[MS2] tetragonal Cs2Na2Mg4As3P (I4mm) (remark: doubtful: it includes the strain energy of another functional's geometry): mixing energy relative to CsNaMg2P2 and CsNaMg2As2 in the P4mm structure = 6.441 meV atom⁻¹